Calculated properties

Q: What does a collision-limit estimate on PBE0-D3(BJ) give for the gas-phase reaction Ca(OiPr)2 → Ca(OiPr) + OiPr (remark: not checked against measurements)?
A: The maximum possible log10 k∞ at 200 °C, k∞ in s⁻¹ is -23.8, the maximum possible log10 k∞ at 300 °C, k∞ in s⁻¹ is -16.4 and the maximum possible log10 k∞ at 400 °C, k∞ in s⁻¹ is -11.2.

Q: What does a collision-limit estimate on ωB97M(2)//PBE0-D3(BJ) give for the gas-phase reaction TiI(NMe2)3 → Ti(NMe2)3 + I (remark: not checked against measurements)?
A: The maximum possible log10 k∞ at 200 °C, k∞ in s⁻¹ is -22.3, the maximum possible log10 k∞ at 300 °C, k∞ in s⁻¹ is -15.5 and the maximum possible log10 k∞ at 400 °C, k∞ in s⁻¹ is -10.6.

Task: estimate the a collision-limit estimate on ωB97M(2)//PBE0-D3(BJ) result for the gas-phase reaction MnCl2 → MnCl + Cl (remark: not checked against measurements).
Answer: maximum possible log10 k∞ at 200 °C, k∞ in s⁻¹ -31.3, maximum possible log10 k∞ at 300 °C, k∞ in s⁻¹ -22.9 and maximum possible log10 k∞ at 400 °C, k∞ in s⁻¹ -17.0

Task: estimate the a collision-limit estimate on PBE0-D3(BJ) result for the gas-phase reaction Ga(OtBu) → Ga + OtBu (remark: not checked against measurements).
Answer: maximum possible log10 k∞ at 200 °C, k∞ in s⁻¹ -26.7, maximum possible log10 k∞ at 300 °C, k∞ in s⁻¹ -19.2 and maximum possible log10 k∞ at 400 °C, k∞ in s⁻¹ -13.9

Q: What does a collision-limit estimate on r2SCAN-D4//PBE0-D3(BJ) give for the gas-phase reaction BCl2(NMe2) → BCl(NMe2) + Cl (remark: not checked against measurements)?
A: The maximum possible log10 k∞ at 200 °C, k∞ in s⁻¹ is -36.1, the maximum possible log10 k∞ at 300 °C, k∞ in s⁻¹ is -26.8 and the maximum possible log10 k∞ at 400 °C, k∞ in s⁻¹ is -20.2.

Q: What does a collision-limit estimate on r2SCAN-D4//PBE0-D3(BJ) give for the gas-phase reaction [Mg(NEtMe)2]2 → 2 Mg(NEtMe)2 (remark: not checked against measurements)?
A: The maximum possible log10 k∞ at 200 °C, k∞ in s⁻¹ is -6.9, the maximum possible log10 k∞ at 300 °C, k∞ in s⁻¹ is -2.1 and the maximum possible log10 k∞ at 400 °C, k∞ in s⁻¹ is 1.2.

Task: estimate the a collision-limit estimate on CCSD(T)//PBE0-D3(BJ) result for the gas-phase reaction MoO2(acac)2 → MoO(acac)2 + O (acac: acetylacetonato) (remark: not checked against measurements; a ground state's spin is unsure).
Answer: maximum possible log10 k∞ at 200 °C, k∞ in s⁻¹ -41.0, maximum possible log10 k∞ at 300 °C, k∞ in s⁻¹ -30.9 and maximum possible log10 k∞ at 400 °C, k∞ in s⁻¹ -23.7

Task: estimate the a collision-limit estimate on PBE0-D3(BJ) result for the gas-phase reaction GaMe2(NC4H8) → GaMe2 + NC4H8 (NC4H8: pyrrolidino) (remark: not checked against measurements).
Answer: maximum possible log10 k∞ at 200 °C, k∞ in s⁻¹ -15.2, maximum possible log10 k∞ at 300 °C, k∞ in s⁻¹ -9.2 and maximum possible log10 k∞ at 400 °C, k∞ in s⁻¹ -4.9

Task: estimate the a collision-limit estimate on ωB97M-V//PBE0-D3(BJ) result for the gas-phase reaction [Cu(OAc)]2 → 2 Cu(OAc) (remark: not checked against measurements; unsure, as CCSD(T) disagrees).
Answer: maximum possible log10 k∞ at 200 °C, k∞ in s⁻¹ -18.6, maximum possible log10 k∞ at 300 °C, k∞ in s⁻¹ -11.8 and maximum possible log10 k∞ at 400 °C, k∞ in s⁻¹ -7.1

Q: What does a collision-limit estimate on CCSD(T)//PBE0-D3(BJ) give for the gas-phase reaction Mo(CO)5(thf) → Mo(CO)4(thf) + CO (thf: tetrahydrofuran) (remark: not checked against measurements)?
A: The maximum possible log10 k∞ at 200 °C, k∞ in s⁻¹ is 3.3, the maximum possible log10 k∞ at 300 °C, k∞ in s⁻¹ is 5.9 and the maximum possible log10 k∞ at 400 °C, k∞ in s⁻¹ is 7.8.

Task: estimate the a collision-limit estimate on CCSD(T)//PBE0-D3(BJ) result for the gas-phase reaction AlCl2(NEt2) → AlCl2 + NEt2 (remark: not checked against measurements).
Answer: maximum possible log10 k∞ at 200 °C, k∞ in s⁻¹ -23.5, maximum possible log10 k∞ at 300 °C, k∞ in s⁻¹ -15.9 and maximum possible log10 k∞ at 400 °C, k∞ in s⁻¹ -10.6

Q: What does a collision-limit estimate on r2SCAN-D4//PBE0-D3(BJ) give for the gas-phase reaction SnMe3(iPr-amd) → SnMe3 + iPr-amd (iPr-amd: N,N'-diisopropylacetamidinato) (remark: not checked against measurements)?
A: The maximum possible log10 k∞ at 200 °C, k∞ in s⁻¹ is -10.1, the maximum possible log10 k∞ at 300 °C, k∞ in s⁻¹ is -4.7 and the maximum possible log10 k∞ at 400 °C, k∞ in s⁻¹ is -1.0.

Q: What does a collision-limit estimate on ωB97M-V//PBE0-D3(BJ) give for the gas-phase reaction [Ca(OMe)2]2 → 2 Ca(OMe)2 (remark: not checked against measurements)?
A: The maximum possible log10 k∞ at 200 °C, k∞ in s⁻¹ is -8.4, the maximum possible log10 k∞ at 300 °C, k∞ in s⁻¹ is -3.8 and the maximum possible log10 k∞ at 400 °C, k∞ in s⁻¹ is -0.6.

Task: estimate the a collision-limit estimate on ωB97M(2)//PBE0-D3(BJ) result for the gas-phase reaction TeCl(hmds) → TeCl + hmds (hmds: bis(trimethylsilyl)amido) (remark: not checked against measurements; spin-orbit coupling is treated only roughly).
Answer: maximum possible log10 k∞ at 200 °C, k∞ in s⁻¹ -9.9, maximum possible log10 k∞ at 300 °C, k∞ in s⁻¹ -4.7 and maximum possible log10 k∞ at 400 °C, k∞ in s⁻¹ -1.1

Task: estimate the a collision-limit estimate on ωB97M-V//PBE0-D3(BJ) result for the gas-phase reaction Co(C2Me2)(CO)2(NO) → Co(CO)2(NO) + butyne (C2Me2: 2-butyne, butyne: 2-butyne) (remark: not checked against measurements; the functionals disagree widely; spin-contaminated).
Answer: maximum possible log10 k∞ at 200 °C, k∞ in s⁻¹ 9.9, maximum possible log10 k∞ at 300 °C, k∞ in s⁻¹ 11.4 and maximum possible log10 k∞ at 400 °C, k∞ in s⁻¹ 12.4

Q: What does a collision-limit estimate on ωB97M(2)//PBE0-D3(BJ) give for the gas-phase reaction GaCl2(hfac) → GaCl2 + hfac (hfac: hexafluoroacetylacetonato) (remark: not checked against measurements)?
A: The maximum possible log10 k∞ at 200 °C, k∞ in s⁻¹ is -27.0, the maximum possible log10 k∞ at 300 °C, k∞ in s⁻¹ is -18.5 and the maximum possible log10 k∞ at 400 °C, k∞ in s⁻¹ is -12.6.

Task: estimate the a collision-limit estimate on ωB97M(2)//PBE0-D3(BJ) result for the gas-phase reaction GaCl(OiPr)2 → Ga(OiPr)2 + Cl (remark: not checked against measurements).
Answer: maximum possible log10 k∞ at 200 °C, k∞ in s⁻¹ -30.4, maximum possible log10 k∞ at 300 °C, k∞ in s⁻¹ -22.2 and maximum possible log10 k∞ at 400 °C, k∞ in s⁻¹ -16.4

Q: What does a collision-limit estimate on ωB97M(2)//PBE0-D3(BJ) give for the gas-phase reaction CoCl2(AsH3) → CoCl2 + AsH3 (remark: not checked against measurements)?
A: The maximum possible log10 k∞ at 200 °C, k∞ in s⁻¹ is 10.1, the maximum possible log10 k∞ at 300 °C, k∞ in s⁻¹ is 11.1 and the maximum possible log10 k∞ at 400 °C, k∞ in s⁻¹ is 11.8.

Q: What does a collision-limit estimate on PBE0-D3(BJ) give for the gas-phase reaction Pt(CO)4 → Pt(CO)3 + CO (remark: not checked against measurements; at the collision or kT/h limit)?
A: The maximum possible log10 k∞ at 400 °C, k∞ in s⁻¹ is 13.1.

Task: estimate the a collision-limit estimate on PBE0-D3(BJ) result for the gas-phase reaction Mg(acac)2(thf) → Mg(acac)2 + THF (acac: acetylacetonato, thf: tetrahydrofuran) (remark: not checked against measurements).
Answer: maximum possible log10 k∞ at 200 °C, k∞ in s⁻¹ 12.9

Q: What does a collision-limit estimate on PBE0-D3(BJ) give for the gas-phase reaction [Pb(NH2)2]2 → 2 Pb(NH2)2 (remark: not checked against measurements)?
A: The maximum possible log10 k∞ at 200 °C, k∞ in s⁻¹ is 3.1, the maximum possible log10 k∞ at 300 °C, k∞ in s⁻¹ is 6.0 and the maximum possible log10 k∞ at 400 °C, k∞ in s⁻¹ is 8.1.

Q: What does a collision-limit estimate on CCSD(T)//PBE0-D3(BJ) give for the gas-phase reaction Si(OMe)3(OEt) → Si(OMe)2(OEt) + OMe (remark: not checked against measurements)?
A: The maximum possible log10 k∞ at 200 °C, k∞ in s⁻¹ is -38.4, the maximum possible log10 k∞ at 300 °C, k∞ in s⁻¹ is -28.3 and the maximum possible log10 k∞ at 400 °C, k∞ in s⁻¹ is -21.2.

Q: What does a collision-limit estimate on PBE0-D3(BJ) give for the gas-phase reaction TeF2 → TeF + F (remark: not checked against measurements; spin-orbit coupling is treated only roughly)?
A: The maximum possible log10 k∞ at 200 °C, k∞ in s⁻¹ is -22.3, the maximum possible log10 k∞ at 300 °C, k∞ in s⁻¹ is -15.6 and the maximum possible log10 k∞ at 400 °C, k∞ in s⁻¹ is -10.9.

Task: estimate the a collision-limit estimate on ωB97M(2)//PBE0-D3(BJ) result for the gas-phase reaction Hf(CF3)(NMe2)3 → Hf(NMe2)3 + CF3 (remark: not checked against measurements).
Answer: maximum possible log10 k∞ at 200 °C, k∞ in s⁻¹ -20.9, maximum possible log10 k∞ at 300 °C, k∞ in s⁻¹ -13.9 and maximum possible log10 k∞ at 400 °C, k∞ in s⁻¹ -9.0

Q: What does a collision-limit estimate on PBE0-D3(BJ) give for the gas-phase reaction B(NEtMe)3 → B(NEtMe)2 + NEtMe (remark: not checked against measurements)?
A: The maximum possible log10 k∞ at 200 °C, k∞ in s⁻¹ is -26.2, the maximum possible log10 k∞ at 300 °C, k∞ in s⁻¹ is -17.9 and the maximum possible log10 k∞ at 400 °C, k∞ in s⁻¹ is -12.1.

Task: estimate the a collision-limit estimate on ωB97M(2)//PBE0-D3(BJ) result for the gas-phase reaction [W(OMe)5]2 → 2 W(OMe)5 (remark: not checked against measurements; a ground state's spin is unsure).
Answer: maximum possible log10 k∞ at 200 °C, k∞ in s⁻¹ 3.2, maximum possible log10 k∞ at 300 °C, k∞ in s⁻¹ 6.4 and maximum possible log10 k∞ at 400 °C, k∞ in s⁻¹ 8.6

Q: What does a collision-limit estimate on r2SCAN-D4//PBE0-D3(BJ) give for the gas-phase reaction Hf(iPr)Cl3 → HfCl3 + iPr (remark: not checked against measurements)?
A: The maximum possible log10 k∞ at 200 °C, k∞ in s⁻¹ is -10.0, the maximum possible log10 k∞ at 300 °C, k∞ in s⁻¹ is -5.0 and the maximum possible log10 k∞ at 400 °C, k∞ in s⁻¹ is -1.4.

Task: estimate the a collision-limit estimate on CCSD(T)//PBE0-D3(BJ) result for the gas-phase reaction BH2(OtBu) → BH(OtBu) + H (remark: not checked against measurements).
Answer: maximum possible log10 k∞ at 200 °C, k∞ in s⁻¹ -30.7, maximum possible log10 k∞ at 300 °C, k∞ in s⁻¹ -22.4 and maximum possible log10 k∞ at 400 °C, k∞ in s⁻¹ -16.5

Q: What does a collision-limit estimate on r2SCAN-D4//PBE0-D3(BJ) give for the gas-phase reaction ZrCl(NMe2)3 → ZrCl(NMe2)2 + NMe2 (remark: not checked against measurements)?
A: The maximum possible log10 k∞ at 200 °C, k∞ in s⁻¹ is -18.8, the maximum possible log10 k∞ at 300 °C, k∞ in s⁻¹ is -12.0 and the maximum possible log10 k∞ at 400 °C, k∞ in s⁻¹ is -7.3.

Q: What does a collision-limit estimate on ωB97M-V//PBE0-D3(BJ) give for the gas-phase reaction YCp2(SH) → YCp2 + SH (remark: not checked against measurements)?
A: The maximum possible log10 k∞ at 200 °C, k∞ in s⁻¹ is -29.1, the maximum possible log10 k∞ at 300 °C, k∞ in s⁻¹ is -21.0 and the maximum possible log10 k∞ at 400 °C, k∞ in s⁻¹ is -15.3.

Q: What does a collision-limit estimate on PBE0-D3(BJ) give for the gas-phase reaction WOF4(OH2) → WOF4 + H2O (remark: not checked against measurements)?
A: The maximum possible log10 k∞ at 200 °C, k∞ in s⁻¹ is 9.3, the maximum possible log10 k∞ at 300 °C, k∞ in s⁻¹ is 10.5 and the maximum possible log10 k∞ at 400 °C, k∞ in s⁻¹ is 11.3.

Q: What does a collision-limit estimate on ωB97M(2)//PBE0-D3(BJ) give for the gas-phase reaction Ge(NH2)2(NMe2)2 → Ge(NH2)(NMe2)2 + NH2 (remark: not checked against measurements)?
A: The maximum possible log10 k∞ at 200 °C, k∞ in s⁻¹ is -21.6, the maximum possible log10 k∞ at 300 °C, k∞ in s⁻¹ is -14.5 and the maximum possible log10 k∞ at 400 °C, k∞ in s⁻¹ is -9.5.